Simulation summary

According to r2SCAN+rVV10, Cu2NOF5 (Cc, No. 9) has a V/N of 12.4 Å^3/atom.

At the PBEsol level, V3W2C3 (I4/mmm, No. 139) shows a calculated energy band gap of 0.00 eV.

At the r2SCAN+U level, Ti2NbO5 (Pca21, No. 29) shows an enthalpy of formation of -3.03 eV atom⁻¹.

At the r²SCAN level, Ti2Si5 (Cmcm, No. 63) shows an enthalpy of formation of -0.41 eV atom⁻¹.

At the r²SCAN level, Mg2Zn2SiN4 (P63cm, No. 185) shows a V/N of 11.3 Å^3/atom.

At the r²SCAN level, ThMn2GeSi (I4mm, No. 107) shows a magnetic moment of 0.00 μ_B/atom.

According to r²SCAN, Mn4Zn3Ga (Im-3m, No. 229) has a bulk modulus B of 83 GPa.

At the r2SCAN+U level, K2NiAlO4 (I-4, No. 82) shows a mass per unit volume of 3.24 g/cm^3 and a formation energy with respect to competing phases of 69 meV per atom.